{"formula": "trigonal Y2RuGa6", "sg": "P-3m1", "xc": "r2SCAN", "electron occupation of the 4d subshell per yttrium atom": 2.1, "occupied Y 4d band centre relative to E_F [eV]": -2.76, "electron occupation of the 4d subshell per ruthenium atom": 7.5, "occupied Ru 4d band centre relative to E_F [eV]": -2.30, "electron occupation of the 4s subshell per gallium atom": 1.0, "occupied Ga 4s band centre relative to E_F [eV]": -6.74}